Computed values

3C-SiC, Ta substituting for Si (Ta_Si)
functional: HSE
dNN(Ta–C) at q = +1: 2.01 Å
magnitude of the Ta displacement from its lattice site for defect charge +1: 0.01 Å